DFT results

vdW-DF3-opt1 run on VCoSi (space group R-3m), neutral V interstitial, 24-atom cell finished: theoretical HOMO-LUMO energy gap ΔEHL = 0.000 eV